We ran OFR2 on the point defect $\mathrm{Ga_{Sn}}$ (site 1 of 2) in ordered Sn$_{0.2}$Ge$_{0.6}$Si$_{0.2}$ (R3m, no. 160) (1 in 6) and found that its density of states N(E) averaged over approximately E$_F$ ± 0.4 eV is 0.101 states/eV per atom. We ran PBEsol on the neutral point defect $\mathrm{Ge_{Ti}}$ in Hf$_3$Ti$_3$Ge$_2$Si (P31m, no. 157) (27-atom cell) and found that its density of states N(E) averaged over approximately E$_F$ ± 0.4 eV is 0.582 states/eV per atom. We ran HSE06 on Nb$_5$Al (C2/m, no. 12) and found that its density of states N(E) averaged over approximately E$_F$ ± 0.4 eV is 0.749 states/eV per atom. We ran r2SCAN on Nb$_2$Zn$_3$Ga (R$\bar{3}$m, no. 166) and found that its density of states N(E) averaged over approximately E$_F$ ± 0.4 eV is 0.406 states/eV per atom. When the point defect $\mathrm{Zn_{Mg}}$ (site 4 of 5) in ordered Mg$_3$In$_{0.75}$Ga$_{0.25}$ (P4/mmm, no. 123) (1 in 48) is calculated with MS-B86bl, the density of states N(E) averaged over approximately E$_F$ ± 0.4 eV is 0.372 states/eV per atom. When the point defect $\mathrm{Zr_{Ti}}$ in K$_2$TiSnO$_6$ (P4mm, no. 99) (1 in 4) is calculated with r2SCAN (remark: doubtful), the density of states N(E) averaged over approximately E$_F$ ± 0.4 eV is 0.446 states/eV per atom, the net magnetic moment of the simulation cell (spin only) is 8 μ_B and the maximum site-projected spin moment is 0.582 μ_B. We ran PBEsol on TiNbO$_4$ (Cm, no. 8) and found that its density of states N(E) averaged over approximately E$_F$ ± 0.4 eV is 0.534 states/eV per atom. We ran LDA on NbAu$_5$ (P2/m, no. 10) and found that its density of states N(E) averaged over approximately E$_F$ ± 0.4 eV is 0.774 states/eV per atom. We ran PBEsol on MoGe2O6 (C2/c) and found that its density of states N(E) averaged over approximately E$_F$ ± 0.4 eV is 0.299 states/eV per atom, its spin polarisation near the Fermi level is 92.56 % and its maximum site-projected spin moment is 1.135 μ_B. We ran r2SCAN on the point defect $\mathrm{Nb_{Al}}$ in B2 ruthenium aluminide (Pm$\bar{3}$m, no. 221) (1 in 16) and found that its density of states N(E) averaged over approximately E$_F$ ± 0.4 eV is 0.703 states/eV per atom. When the point defect $\mathrm{Ir_{Pt}}$ in RhPt$_3$Al$_4$ (R3, no. 146) (1 in 12) is calculated with HSE06, the density of states N(E) averaged over approximately E$_F$ ± 0.4 eV is 0.370 states/eV per atom. When Cd substituting for Al (14-fold site) in ScTiNi4Al2 (P4/mmm) (1 in 8) is calculated with LDA, the density of states N(E) averaged over approximately E$_F$ ± 0.4 eV is 0.688 states/eV per atom. When HfTaSe$_3$Te (P3m1, no. 156) is calculated with BEEF-vdW, the density of states N(E) averaged over approximately E$_F$ ± 0.4 eV is 0.374 states/eV per atom. We ran OFR2 on HfNi2Cu (I4/mmm) and found that its density of states N(E) averaged over approximately E$_F$ ± 0.4 eV is 0.408 states/eV per atom. When AgAu$_3$Cu$_2$Sn$_2$ (Pm, no. 6) is calculated with AM05, the density of states N(E) averaged over approximately E$_F$ ± 0.4 eV is 0.328 states/eV per atom. We ran LDA on the point defect $\mathrm{Pt_{Cu}}$ in Heusler TiCu$_2$Al (1 in 16) and found that its density of states N(E) averaged over approximately E$_F$ ± 0.4 eV is 0.446 states/eV per atom. We ran rev-vdW-DF2 on Br substituting for Te (5-fold site) in La4Te7 (Cmm2) (1 in 21) and found that its density of states N(E) averaged over approximately E$_F$ ± 0.4 eV is 0.170 states/eV per atom. When the neutral point defect $\mathrm{V_{W}}$ in Ta$_4$WRu$_3$ (I4/mmm, no. 139) (32-atom cell) is calculated with optB88-vdW, the density of states N(E) averaged over approximately E$_F$ ± 0.4 eV is 0.834 states/eV per atom. When Mg$_5$PbNb$_2$Ir$_8$ (Fmm2, no. 42) (close pair) is calculated with HSE06 (remark: doubtful: the average over energy may be far from the value at the Fermi level itself, and can even change the other way), the density of states N(E) averaged over approximately E$_F$ ± 0.4 eV is 0.231 states/eV per atom. We ran r2SCAN+SOC on the point defect $\mathrm{Hg_{Al}}$ (11-fold site) in Ba$_7$Al$_{13}$ (P$\bar{3}$m1, no. 164) (1 in 26) and found that its density of states N(E) averaged over approximately E$_F$ ± 0.4 eV is 0.443 states/eV per atom. We ran rev-vdW-DF2 on Ta5CdS12 (P-62m) (close pair) and found that its density of states N(E) averaged over approximately E$_F$ ± 0.4 eV is 0.516 states/eV per atom. When the neutral point defect $\mathrm{V_{Se}}$ (next to 2 Hf and 1 Zr) in HfZr$_2$TaSe$_8$ (P2/m, no. 10) (24-atom cell) is calculated with rev-vdW-DF2, the density of states N(E) averaged over approximately E$_F$ ± 0.4 eV is 0.490 states/eV per atom. When the neutral point defect $\mathrm{V_{Ba}}$ (site 1 of 3) in Ba$_5$Ga$_2$Sb (Fmmm, no. 69) (32-atom cell) is calculated with r2SCAN, the density of states N(E) averaged over approximately E$_F$ ± 0.4 eV is 0.873 states/eV per atom. When the neutral point defect $\mathrm{O_{i}}$ in NiCu$_5$In$_2$ (P4/mmm, no. 123) (32-atom cell) is calculated with r2SCAN+rVV10, the density of states N(E) averaged over approximately E$_F$ ± 0.4 eV is 0.351 states/eV per atom. When the neutral point defect $\mathrm{Ca_{Ru}}$ in Ca$_2$RuZn$_3$ (R$\bar{3}$m, no. 166) (24-atom cell) is calculated with r2SCAN+D3(BJ)-ATM, the density of states N(E) averaged over approximately E$_F$ ± 0.4 eV is 0.524 states/eV per atom. We ran HSEsol on the point defect $\mathrm{Bi_{Si}}$ in Hf$_2$IrSi$_2$ (C2/m, no. 12) (1 in 12) and found that its density of states N(E) averaged over approximately E$_F$ ± 0.4 eV is 0.257 states/eV per atom. We ran TM on the neutral point defect $\mathrm{Ir_{i}}$ in Ca$_3$Ir$_2$Ga (R$\bar{3}$c, no. 167) (24-atom cell) and found that its density of states N(E) averaged over approximately E$_F$ ± 0.4 eV is 0.504 states/eV per atom. When Ba$_2$Ag (P31m, no. 157) is calculated with BEEF-vdW, the density of states N(E) averaged over approximately E$_F$ ± 0.4 eV is 1.159 states/eV per atom. When the neutral point defect $\mathrm{Ge_{Nb}}$ (site 1 of 2) in Nb$_4$GeSe$_8$ (P$\bar{1}$, no. 2) (26-atom cell) is calculated with mBEEF, the density of states N(E) averaged over approximately E$_F$ ± 0.4 eV is 0.391 states/eV per atom. We ran r2SCAN on the neutral point defect $\mathrm{V_{Nb}}$ (site 2 of 2) in Ti$_4$Nb$_3$N$_7$ (C2/m, no. 12) (42-atom cell) and found that its density of states N(E) averaged over approximately E$_F$ ± 0.4 eV is 0.346 states/eV per atom. We ran r2SCAN+SOC on the neutral point defect $\mathrm{Au_{i}}$ in Ba$_2$Pt$_3$AuGa$_4$ (P$\bar{4}$m2, no. 115) (30-atom cell) and found that its density of states N(E) averaged over approximately E$_F$ ± 0.4 eV is 0.465 states/eV per atom. We ran r2SCAN on the point defect $\mathrm{Ag_{Pt}}$ (site 4 of 4) in Ti$_2$Pt$_9$Zn (P4/mmm, no. 123) (1 in 18) and found that its density of states N(E) averaged over approximately E$_F$ ± 0.4 eV is 0.432 states/eV per atom.